Simulation summary

compound & space group & system & method & magnetic moment [μB/atom] & experiment \\
\hline
CeGd2In3 & P4/mmm, tetragonal & - & PBEsol+U & 2.6 & - \\
MnScSi & Pnma, orthorhombic & at the lattice parameters of ScMnGe & r²SCAN & 0.0 & - \\
Co3Ni2 & P-3m1, trigonal & - & PBEsol & 1.2 & Co0.6Ni0.4 (alloy, Fm-3m): saturation moment per atom 1.33 μB \\
MnPdPtSn & F-43m, cubic & pressure: 4 GPa & r²SCAN & 1.1 & - \\